Computed values

Calculations on tetragonal ordered CuGa0.5Al1.5 (#115) with G₀W₀@r2SCAN yield a G0W0 electron lifetime at 2 eV of 16.3 fs, an electron inelastic mean free path λ at 2 eV in the G0W0 approximation of 16.6 nm, an electron inelastic mean free path λ at 5 eV in the G0W0 approximation of 3.5 nm, a hot-hole lifetime at 2 eV (G0W0) of 9.0 fs and an inelastic mean free path (IMFP) of 2 eV holes from G₀W₀ of 8.1 nm.
Calculations on CaF2-type NiSi2 with G₀W₀@r2SCAN yield a G0W0 electron lifetime at 2 eV of 10.6 fs, an electron inelastic mean free path λ at 2 eV in the G0W0 approximation of 8.1 nm, an electron inelastic mean free path λ at 5 eV in the G0W0 approximation of 4.0 nm, a hot-hole lifetime at 2 eV (G0W0) of 13.1 fs and an inelastic mean free path (IMFP) of 2 eV holes from G₀W₀ of 9.0 nm.
Calculations on Pt2Ga2Al (P3m1) with G₀W₀@r2SCAN yield a G0W0 electron lifetime at 2 eV of 17.6 fs, an electron inelastic mean free path λ at 2 eV in the G0W0 approximation of 13.1 nm, an electron inelastic mean free path λ at 5 eV in the G0W0 approximation of 3.3 nm, a hot-hole lifetime at 2 eV (G0W0) of 15.1 fs and an inelastic mean free path (IMFP) of 2 eV holes from G₀W₀ of 9.1 nm.
With G₀W₀@r2SCAN, we obtain for cubic CuTe (#225) a G0W0 electron lifetime at 2 eV of 14.2 fs, an electron inelastic mean free path λ at 2 eV in the G0W0 approximation of 15.7 nm, an electron inelastic mean free path λ at 5 eV in the G0W0 approximation of 3.1 nm, a hot-hole lifetime at 2 eV (G0W0) of 5.6 fs and an inelastic mean free path (IMFP) of 2 eV holes from G₀W₀ of 2.6 nm.
With G₀W₀@r2SCAN, we obtain for Ag12Al17 (I-43m) a G0W0 electron lifetime at 2 eV of 11.5 fs, an electron inelastic mean free path λ at 2 eV in the G0W0 approximation of 5.8 nm, an electron inelastic mean free path λ at 5 eV in the G0W0 approximation of 1.5 nm, a hot-hole lifetime at 2 eV (G0W0) of 10.7 fs and an inelastic mean free path (IMFP) of 2 eV holes from G₀W₀ of 6.8 nm.
With G₀W₀@r2SCAN, we obtain for tetragonal AuHg2 (#140) (start: r²SCAN) a G0W0 electron lifetime at 2 eV of 11.9 fs, an electron inelastic mean free path λ at 2 eV in the G0W0 approximation of 11.7 nm, a hot-hole lifetime at 2 eV (G0W0) of 11.6 fs, an inelastic mean free path (IMFP) of 2 eV holes from G₀W₀ of 11.6 nm and an electron inelastic mean free path λ at 5 eV in the G0W0 approximation of 3.1 nm.
With G₀W₀@r2SCAN, we obtain for C11b ReSi2 a G0W0 electron lifetime at 2 eV of 6.6 fs, an electron inelastic mean free path λ at 2 eV in the G0W0 approximation of 4.3 nm, an electron inelastic mean free path λ at 5 eV in the G0W0 approximation of 2.3 nm, a hot-hole lifetime at 2 eV (G0W0) of 14.5 fs and an inelastic mean free path (IMFP) of 2 eV holes from G₀W₀ of 7.5 nm.
With G₀W₀@r2SCAN, we obtain for NiAs-type NiTe (P63/mmc) a G0W0 electron lifetime at 2 eV of 2.9 fs, an electron inelastic mean free path λ at 2 eV in the G0W0 approximation of 1.5 nm, an electron inelastic mean free path λ at 5 eV in the G0W0 approximation of 2.6 nm, a hot-hole lifetime at 2 eV (G0W0) of 3.4 fs and an inelastic mean free path (IMFP) of 2 eV holes from G₀W₀ of 0.3 nm.
Calculations on hexagonal Ag4AuSr (#187) (start: r²SCAN) with G₀W₀@r2SCAN yield a G0W0 electron lifetime at 2 eV of 5.9 fs, an electron inelastic mean free path λ at 2 eV in the G0W0 approximation of 4.3 nm, a hot-hole lifetime at 2 eV (G0W0) of 8.7 fs, an inelastic mean free path (IMFP) of 2 eV holes from G₀W₀ of 6.9 nm and an electron inelastic mean free path λ at 5 eV in the G0W0 approximation of 1.1 nm.
With G₀W₀@r2SCAN, we obtain for cubic PRh2 (#225) a G0W0 electron lifetime at 2 eV of 11.5 fs, an electron inelastic mean free path λ at 2 eV in the G0W0 approximation of 7.3 nm, an electron inelastic mean free path λ at 5 eV in the G0W0 approximation of 2.8 nm, a hot-hole lifetime at 2 eV (G0W0) of 6.9 fs and an inelastic mean free path (IMFP) of 2 eV holes from G₀W₀ of 2.5 nm.
Calculations on Ag3Au2In (Pmmm) with G₀W₀@r2SCAN yield a G0W0 electron lifetime at 2 eV of 15.6 fs, an electron inelastic mean free path λ at 2 eV in the G0W0 approximation of 17.0 nm, an electron inelastic mean free path λ at 5 eV in the G0W0 approximation of 3.7 nm, a hot-hole lifetime at 2 eV (G0W0) of 15.2 fs and an inelastic mean free path (IMFP) of 2 eV holes from G₀W₀ of 15.7 nm.
With G₀W₀@r2SCAN, we obtain for C3GaTi4 MAX phase a G0W0 electron lifetime at 2 eV of 9.2 fs, an electron inelastic mean free path λ at 2 eV in the G0W0 approximation of 2.5 nm, an electron inelastic mean free path λ at 5 eV in the G0W0 approximation of 0.5 nm, a hot-hole lifetime at 2 eV (G0W0) of 12.5 fs and an inelastic mean free path (IMFP) of 2 eV holes from G₀W₀ of 4.3 nm.
Calculations on tetragonal Au2Cu3 (#139) with G₀W₀@r2SCAN yield a G0W0 electron lifetime at 2 eV of 16.3 fs, an electron inelastic mean free path λ at 2 eV in the G0W0 approximation of 22.8 nm, an electron inelastic mean free path λ at 5 eV in the G0W0 approximation of 3.5 nm, a hot-hole lifetime at 2 eV (G0W0) of 26.9 fs and an inelastic mean free path (IMFP) of 2 eV holes from G₀W₀ of 3.7 nm.
Calculations on rhombohedral AsSc3Se (#160) (start: r²SCAN) with G₀W₀@r2SCAN yield a G0W0 electron lifetime at 2 eV of 3.7 fs, an electron inelastic mean free path λ at 2 eV in the G0W0 approximation of 0.8 nm, a hot-hole lifetime at 2 eV (G0W0) of 4.4 fs, an inelastic mean free path (IMFP) of 2 eV holes from G₀W₀ of 1.5 nm and an electron inelastic mean free path λ at 5 eV in the G0W0 approximation of 0.4 nm.
Calculations on tetragonal AuSc2Zn (#123) with G₀W₀@r2SCAN yield a G0W0 electron lifetime at 2 eV of 3.5 fs, an electron inelastic mean free path λ at 2 eV in the G0W0 approximation of 1.2 nm, an electron inelastic mean free path λ at 5 eV in the G0W0 approximation of 0.4 nm, a hot-hole lifetime at 2 eV (G0W0) of 2.8 fs and an inelastic mean free path (IMFP) of 2 eV holes from G₀W₀ of 2.1 nm.
With G₀W₀@r2SCAN, we obtain for tetragonal ordered AgCd0.75Zn0.25 (#123) (start: r²SCAN) a G0W0 electron lifetime at 2 eV of 18.7 fs, an electron inelastic mean free path λ at 2 eV in the G0W0 approximation of 24.0 nm, a hot-hole lifetime at 2 eV (G0W0) of 13.2 fs, an inelastic mean free path (IMFP) of 2 eV holes from G₀W₀ of 17.0 nm and an electron inelastic mean free path λ at 5 eV in the G0W0 approximation of 4.8 nm.
Calculations on trigonal SbSn2 (#164) with G₀W₀@r2SCAN yield a G0W0 electron lifetime at 2 eV of 9.3 fs, an electron inelastic mean free path λ at 2 eV in the G0W0 approximation of 14.2 nm, an electron inelastic mean free path λ at 5 eV in the G0W0 approximation of 3.6 nm, a hot-hole lifetime at 2 eV (G0W0) of 7.6 fs and an inelastic mean free path (IMFP) of 2 eV holes from G₀W₀ of 8.1 nm.
With G₀W₀@r2SCAN, we obtain for trigonal LiS7Zr4 (#164) (start: r²SCAN) a G0W0 electron lifetime at 2 eV of 1.9 fs, an electron inelastic mean free path λ at 2 eV in the G0W0 approximation of 0.6 nm and an electron inelastic mean free path λ at 5 eV in the G0W0 approximation of 0.6 nm.
Calculations on trigonal Bi2In (#164) with G₀W₀@r2SCAN yield a G0W0 electron lifetime at 2 eV of 7.4 fs, an electron inelastic mean free path λ at 2 eV in the G0W0 approximation of 9.4 nm, an electron inelastic mean free path λ at 5 eV in the G0W0 approximation of 3.2 nm, a hot-hole lifetime at 2 eV (G0W0) of 6.0 fs and an inelastic mean free path (IMFP) of 2 eV holes from G₀W₀ of 5.8 nm.
Calculations on tetragonal Pt3Ti4 (#139) (start: r²SCAN) with G₀W₀@r2SCAN yield a G0W0 electron lifetime at 2 eV of 2.0 fs, an electron inelastic mean free path λ at 2 eV in the G0W0 approximation of 0.4 nm, a hot-hole lifetime at 2 eV (G0W0) of 4.2 fs, an inelastic mean free path (IMFP) of 2 eV holes from G₀W₀ of 2.5 nm and an electron inelastic mean free path λ at 5 eV in the G0W0 approximation of 0.6 nm.
With G₀W₀@r2SCAN, we obtain for rhombohedral Li2Si (#166) a G0W0 electron lifetime at 2 eV of 5.6 fs, an electron inelastic mean free path λ at 2 eV in the G0W0 approximation of 3.1 nm, an electron inelastic mean free path λ at 5 eV in the G0W0 approximation of 1.2 nm, a hot-hole lifetime at 2 eV (G0W0) of 5.4 fs and an inelastic mean free path (IMFP) of 2 eV holes from G₀W₀ of 2.0 nm.
With G₀W₀@r2SCAN, we obtain for monoclinic As3Sb4Sn (#6) a G0W0 electron lifetime at 2 eV of 15.4 fs, an electron inelastic mean free path λ at 2 eV in the G0W0 approximation of 10.6 nm, an electron inelastic mean free path λ at 5 eV in the G0W0 approximation of 1.9 nm, a hot-hole lifetime at 2 eV (G0W0) of 9.5 fs and an inelastic mean free path (IMFP) of 2 eV holes from G₀W₀ of 5.5 nm.
With G₀W₀@r2SCAN, we obtain for NbAl4 (Cmcm) (start: r²SCAN) a G0W0 electron lifetime at 2 eV of 7.2 fs, an electron inelastic mean free path λ at 2 eV in the G0W0 approximation of 3.1 nm, a hot-hole lifetime at 2 eV (G0W0) of 8.5 fs, an inelastic mean free path (IMFP) of 2 eV holes from G₀W₀ of 3.7 nm and an electron inelastic mean free path λ at 5 eV in the G0W0 approximation of 1.0 nm.
With G₀W₀@r2SCAN, we obtain for tetragonal Si2V (#139) (start: r²SCAN) a G0W0 electron lifetime at 2 eV of 10.2 fs, an electron inelastic mean free path λ at 2 eV in the G0W0 approximation of 4.4 nm, a hot-hole lifetime at 2 eV (G0W0) of 4.7 fs, an inelastic mean free path (IMFP) of 2 eV holes from G₀W₀ of 3.0 nm and an electron inelastic mean free path λ at 5 eV in the G0W0 approximation of 1.5 nm.